Simulation summary

- orthorhombic perovskite copper(II) selenite: r2SCAN dE_g/dP 21.2 meV/GPa, calculated dE_g/d ln V -1.11 eV, calculated logarithmic volume derivative of the minimum direct bandgap 2.53 eV, relative change in magnetic moment per unit volumetric strain, (dM/M)/(dV/V) 0.06, hydrostatic bulk modulus 52.4 GPa
- CoBa3O4 in No. 15: r2SCAN+U dE_g/dP -14.0 meV/GPa, calculated dE_g/d ln V 1.07 eV, calculated logarithmic volume derivative of the minimum direct bandgap 0.39 eV, relative change in magnetic moment per unit volumetric strain, (dM/M)/(dV/V) 0.08, hydrostatic bulk modulus 76.0 GPa
- BaIr4In2Ge4 in I-42m: r2SCAN dE_g/dP 7.1 meV/GPa, calculated dE_g/d ln V -1.00 eV, calculated logarithmic volume derivative of the minimum direct bandgap -0.71 eV, hydrostatic bulk modulus 140 GPa
- calcium selenite in No. 4: r2SCAN dE_g/dP 47.8 meV/GPa, calculated dE_g/d ln V -0.80 eV, hydrostatic bulk modulus 16.8 GPa
- ordered YAgSe0.5S1.5 in No. 8: r2SCAN dE_g/dP -8.9 meV/GPa, calculated dE_g/d ln V 0.60 eV, calculated logarithmic volume derivative of the minimum direct bandgap 0.60 eV, hydrostatic bulk modulus 67.7 GPa
- AuLaO in No. 129: r2SCAN dE_g/dP -28.6 meV/GPa, calculated dE_g/d ln V 2.27 eV, calculated logarithmic volume derivative of the minimum direct bandgap 1.08 eV, hydrostatic bulk modulus 79.4 GPa
- copper(II) hexafluoroarsenate in No. 2: r2SCAN+rVV10 dE_g/dP -49.0 meV/GPa, calculated dE_g/d ln V 1.31 eV, calculated logarithmic volume derivative of the minimum direct bandgap 1.29 eV, relative change in magnetic moment per unit volumetric strain, (dM/M)/(dV/V) 0.02, hydrostatic bulk modulus 26.8 GPa
- Ga3LaCaO7 in No. 35: r2SCAN dE_g/dP 19.0 meV/GPa, calculated dE_g/d ln V -2.04 eV, calculated logarithmic volume derivative of the minimum direct bandgap -2.04 eV, hydrostatic bulk modulus 108 GPa